DFT results

We ran r2SCAN+SOC on a neutral In-on-Se antisite in In3SbSe2 (I4/mmm) (30-atom cell) and found that its electronic density of states near the Fermi level (within about 0.4 eV) is 0.272 states/eV per atom.

When a neutral Sn-site vacancy (V_Sn) (site 2 of 2) in HgMgSn2Te4 (P2/m) (32-atom cell) is calculated with PBEsol, the electronic density of states near the Fermi level (within about 0.4 eV) is 0.294 states/eV per atom.

We ran PBEsol on Sb on the Ge site (Sb_Ge) (site 6 of 7) in Ge7S2Se2Te3 (Cm) (1 in 28) and found that its ΔE_sub is 0.80 eV.

We ran r²SCAN on the (11-20) surface plane of ordered Sr0.5Ca0.5Si2 (P-3m1) (5.9 Å film) (remark: doubtful) and found that its electronic density of states near the Fermi level (within about 0.2 eV) is 0.353 states/eV per atom.

When the (100) surface plane of CaGa3Ir (I4mm) (4.2 Å film) is calculated with HSE06, the WF is 3.34 eV.

We ran HSE06 on the (110) surface of BiAlTe3 (P21/m) (11.1 Å film) and found that its calculated band-gap energy is 1.73 eV.

We ran LDA on a neutral Ba self-interstitial (Ba_i) in Au2Ba4O8Sr (I4/mmm) (30-atom cell, from the pure elements) (remark: doubtful: it includes the strain energy of another functional's geometry) and found that its formation energy E_f is -0.51 eV.

When Cu2MgPdSc4 (R-3m) is calculated with PET-OMAD-S (machine-learned potential), the elastic tensor component C44 is 24.97 GPa, the isotropic Poisson ratio (VRH) is 0.330, the longitudinal acoustic velocity (polycrystalline average) is 4.966 km s⁻¹, the polycrystalline transverse sound velocity is 2.502 km s⁻¹ and the Debye temperature from elastic constants is 318.5 K.

When Cd substituting for Ga in Sc6Ga2N (Fm-3m) (1 in 8) is calculated with r²SCAN, the electronic density of states near the Fermi level (within about 0.4 eV) is 0.839 states/eV per atom.

We ran HSE06 on AsFeTi (P-62m) and found that its electronic density of states near the Fermi level (within about 0.4 eV) is 0.386 states/eV per atom.

When La2ScZn (P4mm) is calculated with PBEsol, the Debye temperature from elastic constants is 230.9 K.

When Bi2GeSiTe6 (P31m) is calculated with HSE06+D3(BJ), the calculated band-gap energy is 0.65 eV.

When Ba2LaO8RuSrZn (Amm2) is calculated with PBEsol, the cell volume per atom is 14.5 A^3/atom.

We ran LDA on a two-dimensional crystal of HIOPb (C2/m) (2 layers) and found that its cleavage energy is 0.48 J/m2.

We ran r²SCAN on CoGe2Zr3 (Pnma) and found that its electronic density of states near the Fermi level (within about 0.4 eV) is 0.643 states/eV per atom.

When Ag7Al (P-1) is calculated with mBEEF, the electronic density of states near the Fermi level (within about 0.4 eV) is 0.266 states/eV per atom.

We ran r2SCAN+SOC on CHfTeZr (P-3m1) and found that its electronic density of states near the Fermi level (within about 0.2 eV) is 0.213 states/eV per atom.

We ran HSE06 on a neutral Mg vacancy (site 2 of 3) in Mg5Zn3O8 (P2/m) (32-atom cell) and found that its calculated largest gap near EF is 4.072 eV, its calculated ε(lowest unoccupied) − ε(highest occupied) is 0.141 eV, its net μ_spin per cell is 2 Bohr magnetons and its maximum local spin moment is 0.253 Bohr magnetons.

When the (100) surface plane of PtRuW2 (I4/mmm) (7.8 Å film) is calculated with r²SCAN, the WF is 4.77 eV.

We ran r²SCAN on a neutral N interstitial in BaCo2Ga9 (P6/mmm) (24-atom cell) and found that its electronic density of states near the Fermi level (within about 0.4 eV) is 0.250 states/eV per atom.

We ran LDA on the (100) surface plane of MnPt2Zr (I4/mmm) (10.0 Å film) and found that its WF is 4.09 eV.

We ran r2SCAN+SOC on Cd on the Bi site (Cd_Bi) in BiCu2LaO2Se2 (P4mm) (1 in 4) (remark: doubtful: it includes the strain energy of another functional's geometry) and found that its ΔE_sub is -0.22 eV.

When the (100) surface plane of N3Sc2Y (Cmcm) (11.4 Å film) is calculated with r2SCAN+D3(BJ), the ionization energy is 3.52 eV.

We ran r2SCAN+rVV10 on a neutral Co-on-Ti antisite defect (Co_Ti) (site 1 of 3) in Co6NiTi5 (C2/m) (24-atom cell) and found that its electronic density of states near the Fermi level (within about 0.4 eV) is 0.652 states/eV per atom, its spin polarisation near the Fermi level is -1.51 %, its net μ_spin per cell is 10.65 Bohr magnetons and its maximum local spin moment is 2.072 Bohr magnetons.

We ran r2SCAN+rVV10 on O1-NiO2 (P-3m1) and found that its calculated largest gap near EF is 1.265 eV and its calculated ε(lowest unoccupied) − ε(highest occupied) is 1.265 eV.

When Ba12P2Sr3Te13 (Fmm2) (close pair) is calculated with r²SCAN (remark: doubtful: two programs disagree under PBEsol), the maximum local spin moment is 0.742 Bohr magnetons.

We ran rSCAN on a neutral H-site vacancy (V_H) in monoclinic HNaO (24-atom cell) and found that its net μ_spin per cell is 1 Bohr magnetons and its maximum local spin moment is 0.721 Bohr magnetons.

When Sn on the Ta site (Sn_Ta) in S2Ta (R-3m) (1 in 8) is calculated with PBEsol, the electronic density of states near the Fermi level (within about 0.4 eV) is 0.462 states/eV per atom.

We ran HSE06 on the (100) surface plane of AlCu5Zn2 (I4/mmm) (9.3 Å film) and found that its WF is 4.42 eV.

We ran PBEsol on a (110) film of Sc3AuAl2 (about 10 Å thick) and found that its electronic density of states near the Fermi level (within about 0.2 eV) is 0.897 states/eV per atom.

When the (010) surface plane of La3NiSi3 (Imm2) (6.5 Å film) is calculated with LDA, the electronic density of states near the Fermi level (within about 0.2 eV) is 1.185 states/eV per atom.

We ran r²SCAN on the (010) surface of ZrRhAs (Pnma) (5.9 Å film) and found that its electronic density of states near the Fermi level (within about 0.2 eV) is 0.551 states/eV per atom.